Calculated properties

According to DFT (PBEsol), ordered Zr0.75Ti0.25O2 (Pmm2) has a lattice constant a of 3.536 Å, a lattice constant b of 7.079 Å, a lattice constant c of 5.181 Å, a density of 5.755 g/cm³ and a mean distance to the nearest neighbour of 2.002 Å.